When Pt on Si's site in α-quartz SiO2 (P3221) (charge 0, spin 1, about C2 symmetry, nucleus: O with 2 Si at 1.60 to 1.61 Å, 3.99 Å from the atom with the most spin, mean of 2 alike) is calculated with hybrid DFT (HSE06), the principal ¹⁷O hyperfine value (smallest in size) is -0.19 MHz, the principal ¹⁷O hyperfine value (middle in size) is -0.28 MHz, the principal ¹⁷O hyperfine value (largest in size) is -3.26 MHz and the core-polarization part of the isotropic ¹⁷O hyperfine coupling is 0.73 MHz.
When the reaction Ir(CH2CHCH2)2* → Ir(CH2CHCH2)(CH2CHCH)* + H* on Ir(111) is calculated with optB88-vdW//rev-vdW-DF2 (remark: this method puts whole depositions too far uphill), the reaction energy (each species adsorbed separately) is -0.29 eV.
When P42/nmc Ce:ZrO₂ (12.5% Ce on the cation sublattice, dopants filling adjacent (100) cation planes in sequence, indexed in the polar-phase cell) (stress-free, Zr28Ce4O64 cell) is calculated with HSE06 on r²SCAN+rVV10 geometries (remark: the same calculation in r2SCAN+rVV10 missed its lab check), the energy relative to the polar Pca21 phase is 15.5 meV per formula unit.
We ran r²SCAN+rVV10 on the band of the antisymmetric Ge-H stretch of GeH3 bonded to Si (2 modes per cell) at the reacting site after the step GeH4(g) → GeH3* + H* (at an adatom and the nearest rest atom (bare Si and bare Si)) on clean Si(111)-2×2 with adatoms (1.5 nm² cell) (remark: not checked against measurements; this method's intensities are noisy on Si and Ge, and weak ones by twofold or more; the product may have lower forms) and found that its infrared intensity (per cell, field normal to the surface) is 1.0 km/mol.
When Mg incorporated on the Hf sublattice in orthorhombic HfO₂ (No. 29) (in the growth that favours it most, with chemical potentials relative to the elements of -4.85 eV for Mg and -9.15 eV for Hf) is calculated with r²SCAN with HSE06 band edges (remark: the defect may not keep this charge in a larger cell; not checked against measurements), the formation energy with Fermi level at valence band top (charge +2) is 3.28 eV.
When an isolated pair of neutral Cr and Sr atoms (lowest electronic state found, the interaction energy over the bare nuclei's repulsion) is calculated with scalar-relativistic r²SCAN (remark: not checked against measurements), the screening function (0.6 Å apart) is 0.0398, the screening function (0.7 Å apart) is 0.0276, the screening function (0.8 Å apart) is 0.0189, the screening function (0.9 Å apart) is 0.0129, the screening function (1 Å apart) is 0.00907 and the screening function (1.1 Å apart) is 0.00636.
When a surface Ru atom (bonded to H, 6 Al and 4 Ru; level with the adsorbate-free surface's top heavy atom; one of 2 alike) beside reacted SiH3Cl (split into SiH (on Ru), 2 × H (on Ru) and Cl (on Al and Ru)) on clean RuAl(110) slab (coverage 1.00 per nm²) is calculated with r²SCAN on r²SCAN+rVV10 geometries (remark: other products may be lower), the Bader charge of Ru (ground state) is -1.64 e and the Bader charge of Ru (with the core hole, counting its charge) is -1.50 e.
We ran ωB97X-D3(BJ) on gaseous ReMe3⁻ (quartet, anion of: trimethylrhenium) and found that its zero-point energy is 2.790 eV.